When Co2NiRh3 in Cmmm, #65 is calculated with r²SCAN, the volume is 13 Å³ per atom.

When Sr2Rh2Zn in Immm is calculated with r²SCAN, the resistivity times mean free path along worst axis is 30.7 ×10⁻¹⁶ Ω m².

We ran r2SCAN+rVV10 on FrRb2Au3P2 in R-3m, #166 and found that its volume is 29 Å³ per atom.

We ran r²SCAN on Ag3Ga2Al6 in R-3m, #166 (remark: metallic, and in good metals electrons carry most of the heat) and found that its bulk over shear modulus is 5.48, its longitudinal sound speed is 4.44 km/s, its transverse sound speed is 1.70 km/s, its mean sound speed is 1.93 km/s, its Debye temperature is 226 K and its minimum lattice thermal conductivity is 0.68 W/(m K).

When MgTaCo2 in P4/mmm, #123 is calculated with r²SCAN, the wavelength (dip in reflectance) is 460 nm and the reflectance (dip in reflectance) is 45 %.

We ran r2SCAN+U on MnFe(PO4)2 in P21/m, #11 and found that its elastic constant (C46) is 12.0 GPa.

When BaPdSc2Se4 in Cmcm, #63 is calculated with r²SCAN, the hole mass (along a) is 0.55 m_e, the hole mass (along c) is 1.1 m_e and the hole mass (along b) is 5.5 m_e.

We ran r²SCAN on CaZr2Zn9 in R-3m, #166 and found that its electrons per atom (filled shells, Zr 4d) is 3.6, its band centre from the Fermi level (filled shells, Zr 4d) is -1.58 eV, its electrons per atom (filled shells, Zn 3d) is 10 and its band centre from the Fermi level (filled shells, Zn 3d) is -7.48 eV.